When rhombohedral PbSnSeTe (space group R3m, no. 160) (at 2 gigapascals) is calculated with PBE (remark: without LO-TO splitting), the highest-frequency Γ mode without LO–TO splitting is 127 cm^-1.